Calculated properties

We ran r2SCAN+rVV10 on the tetragonal Ta2Se (001)/bcc Ta (100) interface and found that its work of separation per unit area is 2.26 J m⁻², its shortest distance across the interface is 2.59 Å and its contact potential difference is -0.307 eV.
When the orthorhombic V2MoO8 (010)/cubic SrTiO3 (110) interface is calculated with r2SCAN+rVV10, the work of separation per unit area is 2.09 J m⁻² and the shortest distance across the interface is 1.77 Å.
We ran r2SCAN+rVV10 on I4/mmm ZrAl3(001) on F-43m BeSe(110) (remark: this method failed a lab check: work of separation) and found that its work of separation per unit area is 0.762 J m⁻².
When the monoclinic YNbO4 (010)/monoclinic Nb2O5 (111) interface is calculated with r2SCAN+rVV10, the work of separation per unit area is 0.899 J m⁻², the shortest distance across the interface is 2.09 Å and the interfacial dipole energy is -0.301 eV.
We ran r2SCAN+rVV10 on the antifluorite Mg2Si (111)/rhombohedral BaTiO3 (11-20) interface and found that its work of separation per unit area is 1.13 J m⁻², its shortest distance across the interface is 1.92 Å and its interfacial dipole energy is -0.0189 eV.
We ran r2SCAN+rVV10 on the cubic TiN (100)/half-Heusler DyNiSb (100) interface (remark: this method failed a lab check: work of separation) and found that its work of separation per unit area is 1.51 J m⁻².
We ran r2SCAN+rVV10 on bilayer Na2Sn(OH)6 and found that its separation energy per unit area is 0.425 J m⁻², its interfacial shear stiffness is 99.2 GPa/nm and its interlayer gap measured between outermost atom centers is 0.736 Å.
When the cubic InAs (100)/hexagonal MoTe2 (0001) interface, lattice match 2 is calculated with r2SCAN+rVV10, the work of separation per unit area is 0.327 J m⁻², the shortest distance across the interface is 3.20 Å and the interfacial dipole energy is 0.314 eV.
We ran r2SCAN+rVV10 on Pm-3n Nb3Te(100) on Pca21 ZrO2(100), fit 2 (remark: this method failed a lab check: work of separation) and found that its work of separation per unit area is 2.36 J m⁻².
We ran r2SCAN+rVV10 on the tetragonal TiAl3 (101)/rhombohedral GeTe (11-20) interface (remark: this method failed a lab check: work of separation) and found that its work of separation per unit area is 2.11 J m⁻².
When the pyrochlore Ca2Nb2O7 (110)/zinc-blende AlSb (110) interface is calculated with r2SCAN+rVV10, the work of separation per unit area is 0.556 J m⁻² and the shortest distance across the interface is 1.78 Å.
We ran r2SCAN+rVV10 on the tetragonal YSi2 (001)/fcc Cu (100) interface and found that its work of separation per unit area is 2.70 J m⁻², its shortest distance across the interface is 2.22 Å and its contact potential difference is -0.0492 eV.